Computed values

NiCoFe10 [P-1] | HSE06 | net spin moment: 2.64 Bohr magnetons per atom
CuCo [Pm-3m] | HSE06 | net spin moment: 1.07 Bohr magnetons per atom
betaII-MnLi2SiO4 | r2SCAN | net spin moment: 0.00 Bohr magnetons per atom
MnK2GeF6 [R-3], biaxially strained by -2% in the (0001) plane | HSE06 | net spin moment: 0.50 Bohr magnetons per atom
NaCl-type UAs | r2SCAN-L | net spin moment: 1.38 Bohr magnetons per atom
NiB2O4 [C2/c], ↑↑↓↓ spin order | SOGGA | net spin moment: 0.00 Bohr magnetons per atom
AlFe2Ti [P4/mmm] | PBEsol | net spin moment: 0.14 Bohr magnetons per atom; vs measured: AlFe2Ti (phase not stated): saturation moment per atom = 0.0275 μB (4.2 K)
Fe2Ca3O4Cl2 [I4/mmm], fixed Sr3Fe2O4Cl2 cell | BEEF-vdW | net spin moment: 0.63 Bohr magnetons per atom